Computed values

When the (110) surface of Mn3Pt2Ni5 (Pmmm) (6.3 Å film) is calculated with GGA-PBEsol, the net magnetization is 1.4 μB per atom.

When the (101) surface of U2O2Te (I4/mmm) (3.7 Å film) is calculated with vdW-DF2, the net magnetization is 1.2 μB per atom.

When Mn2Hg5 (P4/mbm) is calculated with HSE, the net magnetization is 1.3 μB per atom.

We ran HSE on Sr₄CrFeO₆ (No. 12) (remark: not the ground state; doubtful: the run may have ended in a false, metastable or unconverged electronic or spin state) and found that its net magnetization is 0.5 μB per atom.

When Nb2Co3Zn2 (R-3m) is calculated with SOGGA, the net magnetization is 0.1 μB per atom.

When a freestanding sheet of MnNi₂S₆ (No. 12) (2-layer) is calculated with r²SCAN+rVV10, the net magnetization is 0.3 μB per atom.

When the (010) face of Zr₂CrN₃ (No. 71) (t_film = 6.7 Å) is calculated with HSE, the net magnetization is 0.5 μB per atom.

When CoNiAl₂ (No. 123) is calculated with GGA-PBEsol, the net magnetization is 0.1 μB per atom.